First-principles data

With r2SCAN+rVV10, we obtain for dicarbonyl(methylcyclopentadienyl)(nitrosyl)molybdenum adsorbed on a full inhibitor layer of (dimethylamino)trimethylsilane (bound by SiMe3(NMe2) → SiC5H14N* + ½ H2; 2.0 per nm²) on W(110) (clean surface) (1.48 nm² surface unit cell) a d_min(H_molecule–H_inhibitor) of 2.14 angstrom, a height of the precursor Mo atom above the topmost heavy atom of the undisturbed layer of 2.0 angstrom and a Bader charge of the adsorbate of -0.04 e.

With r2SCAN+rVV10, we obtain for (cyclopentadienyl)tris(dimethylamido)hafnium adsorbed on a full inhibitor layer of bis(dimethylamino)dimethylsilane (bound by SiMe2(NMe2)2 + H* → SiC4H12N* + C2H7N; 2.1 per nm²) on non-crystalline SiO2 with 4.1 surface OH groups per square nanometer (1.45 nm² surface unit cell) (remark: one patch of a glass that a learned potential made; the slab has a lower form) a d_min(H_molecule–H_inhibitor) of 2.27 angstrom, a height of the precursor Hf atom above the topmost heavy atom of the undisturbed layer of 1.7 angstrom and a Bader charge of the adsorbate of 0.00 e.

With r2SCAN+rVV10, we obtain for bis(tert-butylimido)bis(dimethylamido)molybdenum adsorbed on a full inhibitor layer of acetic acid (bound by AcOH → C2H3O2* + ½ H2; 5.6 per nm²) on clean TiN (100) facet (1.78 nm² surface unit cell) (remark: its electronic state is in doubt) a d_min(H_molecule–H_inhibitor) of 2.29 angstrom, a height of the precursor Mo atom above the topmost heavy atom of the undisturbed layer of 4.3 angstrom and a Bader charge of the adsorbate of 0.01 e.

Calculations on bis(ethylbenzene)molybdenum adsorbed on a full inhibitor layer of acetylacetone (enol) (bound by Hacac → C5H7O2* + ½ H2; 3.3 per nm²) on Mo(110) (clean surface) (1.54 nm² surface unit cell) with r2SCAN+rVV10 yield a d_min(H_molecule–H_inhibitor) of 2.30 angstrom, a height of the precursor Mo atom above the topmost heavy atom of the undisturbed layer of 3.7 angstrom and a Bader charge of the adsorbate of 0.06 e.

Calculations on (cyclopentadienyl)tris(dimethylamido)hafnium adsorbed on a full inhibitor layer of trimethoxy(propyl)silane (bound by Si(nPr)(OMe)3 → SiC6H15O3* + ½ H2; 1.9 per nm²) on Ru(0001) (clean surface) (1.57 nm² surface unit cell) with r2SCAN+rVV10 yield a d_min(H_molecule–H_inhibitor) of 2.22 angstrom, a height of the precursor Hf atom above the topmost heavy atom of the undisturbed layer of 2.2 angstrom and a Bader charge of the adsorbate of 0.01 e.

With r2SCAN+rVV10, we obtain for tetrakis(dimethylamido)hafnium adsorbed on a full inhibitor layer of butylamine (bound by BuNH2 → C4H10N* + ½ H2; 6.1 per nm²), less one molecule per cell, on bare Cu(111) (1.48 nm² cell) a d_min(H_molecule–H_inhibitor) of 2.18 angstrom, a height of the precursor Hf atom above the topmost heavy atom of the undisturbed layer of 2.8 angstrom and a Bader charge of the adsorbate of 0.01 e.

Calculations on (cyclopentadienyl)tris(dimethylamido)hafnium adsorbed on a full inhibitor layer of benzenethiol (bound by PhSH + NH2* → C6H5S* + NH3; 3.4 per nm²) on non-crystalline Si3N4 with 4.3 surface NH2 and 4.3 surface NH per square nanometer (1.16 nm² surface unit cell) with r2SCAN+rVV10 (remark: one patch of a glass that a learned potential made; the slab has a lower form) yield a d_min(H_molecule–H_inhibitor) of 2.22 angstrom, a height of the precursor Hf atom above the topmost heavy atom of the undisturbed layer of 2.1 angstrom and a Bader charge of the adsorbate of 0.00 e.

Calculations on (cyclopentadienyl)tris(dimethylamido)hafnium adsorbed on a full inhibitor layer of (dimethylamino)trimethylsilane (bound by SiMe3(NMe2) + H* → SiC3H9* + C2H7N; 2.5 per nm²) on non-crystalline HfO2 with 6.7 surface OH groups per square nanometer (1.19 nm² surface unit cell) with r2SCAN+rVV10 (remark: one patch of a glass that a learned potential made) yield a d_min(H_molecule–H_inhibitor) of 2.05 angstrom, a height of the precursor Hf atom above the topmost heavy atom of the undisturbed layer of 0.9 angstrom and a Bader charge of the adsorbate of 0.01 e.

Calculations on tricarbonyl(trimethylenemethane)ruthenium adsorbed on a full inhibitor layer of (dimethylamino)trimethylsilane (bound by SiMe3(NMe2) + H* → SiC3H9* + C2H7N; 3.9 per nm²), less one molecule per cell, on non-crystalline Ta2O5 with 4.7 surface OH groups per square nanometer (1.27 nm² surface unit cell) with r2SCAN+rVV10 (remark: one patch of a glass that a learned potential made; the slab has a lower form) yield a d_min(H_molecule–H_inhibitor) of 2.26 angstrom, a height of the precursor Ru atom above the topmost heavy atom of the undisturbed layer of 2.4 angstrom and a Bader charge of the adsorbate of -0.01 e.

Calculations on bis(ethylbenzene)molybdenum adsorbed on a full inhibitor layer of acetylacetone (enol) (bound by Hacac + OH* → C5H7O2* + H2O; 3.6 per nm²) on non-crystalline Al2O3 with 7.2 surface OH groups per square nanometer (1.11 nm² surface unit cell) with r2SCAN+rVV10 (remark: crowded by its periodic images; one patch of a glass that a learned potential made; the slab has a lower form) yield a d_min(H_molecule–H_inhibitor) of 2.09 angstrom, a height of the precursor Mo atom above the topmost heavy atom of the undisturbed layer of 2.4 angstrom and a Bader charge of the adsorbate of -0.01 e.